Simulation summary

* AgCuCdSiS4 [I-4]: r²SCAN cell volume per atom 20.6 A^3/atom
* Cs2CaI4 [I4/mmm, No. 139], biaxially strained by +0.8% in the (001) plane: r²SCAN lattice parameter along the a axis 6.179 angstrom, unit-cell parameter c 19.22 angstrom, crystallographic density D_x 3.682 g cm⁻³, ⟨d_NN⟩ 3.306 angstrom, shortest bond length from Ca to its first coordination sphere 3.089 angstrom, d_max from Ca to its first coordination shell 3.115 angstrom
* Ru2Al3 [I4/mmm], +2% uniaxial strain along [100]: PET-OMat-S (machine-learned potential) cell volume per atom 13.9 A^3/atom
* ordered ZrS0.5Se0.5Te [P3m1, No. 156]: GGA-PBEsol density of states N(E) averaged over approximately E_F ± 0.2 eV 0.493 states/eV per atom
* Ti3VCN [Imm2, No. 44]: r²SCAN cell volume per atom 12.5 A^3/atom
* Hf4CN2 [I-4m2, No. 119]: PET-MAD-S 1.6 (machine-learned potential) modulus of rigidity (Hill average) 146.8 GPa, Hill-averaged Young's modulus 350.9 GPa, elastic constant C11 428.8 GPa, elastic constant C12 74.81 GPa, elastic constant C13 76.22 GPa, elastic constant C33 411.8 GPa
* MgPt6Ag [Fm-3m, No. 225]: EAM (force field) modulus of rigidity (Hill average) 59.41 GPa, Hill-averaged Young's modulus 164.7 GPa, elastic constant C11 292.0 GPa, elastic constant C12 214.4 GPa, elastic constant C44 79.06 GPa, Poisson's ratio from the Hill-averaged bulk and shear moduli 0.386
* NaLa2TaO6 [P2_1/c, No. 14], [010], [100] shear strain component = +0.75%: BEEF-vdW computed smallest direct gap 3.974 eV